Calculated properties

PBE+D3(BJ) run on ordered Sn0.5Ge2.5N4 in No. 166 (remark: doubtful) finished: hole mass (harmonic mean over directions) = 0.834 m_e